First-principles data

Within DFT (PBEsol), SnGeGa$_4$Se$_8$ (R3m) (lattice parameters set to SnGeIn$_4$Se$_8$ values) is found to have a reflectance at 589 nm of 35.56 %, a refractive index at 589 nm of 3.503, an extinction coefficient at 589 nm of 1.211, a refractive index at 193 nm of 1.029 and an extinction coefficient at 193 nm of 1.909.
Zr$_2$OF$_5$ (Imm2) (lattice parameters set to Ti$_2$OF$_5$ values) was studied in DFT (PBEsol), where its reflectance at 589 nm equals 0.982 %, its refractive index at 589 nm equals 1.205, its extinction coefficient at 589 nm equals 0.077, its refractive index at 193 nm equals 1.831 and its extinction coefficient at 193 nm equals 0.678.
NiAuSb$_4$ (P4/mmm) was studied in DFT-LDA, where its reflectance at 589 nm equals 71.12 %, its refractive index at 589 nm equals 2.102, its extinction coefficient at 589 nm equals 4.415, its refractive index at 193 nm equals 0.855 and its extinction coefficient at 193 nm equals 2.181.
Within DFT (PBEsol), CdHg3MgSe5 (Imm2) (at 4.5 GPa) is found to have a reflectance at 589 nm of 31.04 %, a refractive index at 589 nm of 3.320 and an extinction coefficient at 193 nm of 1.757.